Simulation summary

| formula | symmetry | case | method | remark | result |
|---|---|---|---|---|---|
| Hg5S3SeTe | No. 44 | - | Stillinger-Weber (force field) | without LO-TO splitting | maximum zone-center phonon frequency (no LO-TO splitting) 343 cm^-1 |
| VNbO4 | P21/c | - | DFT (PBE) | - | volumetric mass density 5.630 g/cm^3; average nearest-neighbor distance 2.018 Å; length of lattice vector a 4.962 Å; b-axis length 4.966 Å; c-axis lattice parameter 4.977 Å; conventional unit-cell parameter β 91.16 deg |
| SnGe2Se3 | No. 156 | - | DFT (PBEsol) | doubtful | elastic constant C44 42.08 GPa; Poisson's ratio (Voigt–Reuss–Hill average) 0.236; longitudinal wave velocity of the polycrystalline aggregate 3.919 km/s; transverse sound velocity vt of the polycrystalline aggregate 2.304 km/s; Debye temperature ΘD from the average sound velocity 266.7 K |
| Ba2ZrPbO6 | No. 123 | +3% biaxial strain in the (001) plane, other dimensions held | DFT (PBE) | doubtful | energy relative to the unstrained structure 23.63 meV/atom |